DFT-r2SCAN predicts that Ag(Zn) (site 2 of 3) in ordered Cd0.25Zn0.75O (Pm) (-1.5% biaxial strain in the (001) plane (indexed on the ordered cell), 1 in 12) has a total spin magnetic moment of the cell of 1 Bohr magnetons and a maximum local spin moment of 0.305 Bohr magnetons.

HSE06@PBE predicts that a CuPt-ordered GaP0.5As0.5(11-20) slab (5.9 Å thick film) has a calculated smallest valence-to-conduction band gap at the same k-point of 1.146 eV. In experiments on GaP0.5As0.5 (alloy, F-43m), the smallest direct gap is 2.04 eV (polycrystal, 1e+17 carriers per cm³, 300 K, electroreflectance).

PBE+D3(BJ) predicts that Hf4ZrSe9Te (P3m1) (remark: doubtful) has an electronic density of states near the Fermi level (within about 0.4 eV) of 0.137 states/eV per atom.

optB88-vdW gives Cd3S2Te (C2/m) a V/N of 24 A^3/atom.

PBE+D3 gives BiSbSTe2 (Cm) (remark: doubtful: the gap is so narrow that the bands may be inverted) a me* of 0.15 m_0.

HSE06@PBE gives a sheet of SnGeSeTe (P21/m) (2 layers) a calculated smallest valence-to-conduction band gap at the same k-point of 1.383 eV.

DFT-r2SCAN gives Al(Si) (next to 1 Si and 3 Sn) in ordered Si0.5Ge0.25Sn0.25 (P3m1) (1 in every 18 substituted) (remark: doubtful) a total spin magnetic moment of the cell of 0.379 Bohr magnetons and a maximum local spin moment of 0.026 Bohr magnetons.

revPBE predicts that a sheet of Tl4HF3 (remark: doubtful: the cell and its end members may not have kept one structure) has a mixing enthalpy ΔH_mix with respect to TlF and TlH in the same 2D structure of 4.645 meV atom⁻¹.